DFT results

compound & case & theory & remark & transition-state Bader charge of the reacting Ru atom [e] & transition-state Bader charge of the reacting Mo atom [e] & transition-state Bader charge of the reacting Cl atom [e] \\
\hline
bare Ru(0001) & reaction MoCl5 → MoCl4* + Cl* at a full inhibitor layer of ethanol (bound by EtOH → C2H5O* + ½ H2; 5.7 per nm²), less one molecule per cell,, 1.57 nm² cell & r²SCAN+rVV10 & an unconfirmed saddle; the inhibitors move aside, over an unknown barrier & 0.12 & 1.48 & -0.52 \\